Calculated properties

At the GGA-PBEsol level, tetragonal Sr1 Te3 [P-42_1m, #113] (remark: without LO-TO splitting) shows a highest phonon wavenumber at q = 0 (without LO–TO splitting) of 157 cm^-1.
At the r²SCAN level, orthorhombic Nb1 V5 [Cmmm, #65] (remark: without LO-TO splitting) shows a highest phonon wavenumber at q = 0 (without LO–TO splitting) of 270 cm^-1.